Calculated properties

Compound  Space group  Theory  Volume per atom [Å³ per atom]
Co2IrPtNi4Si8  No. 6  DFT (PBE)  12.8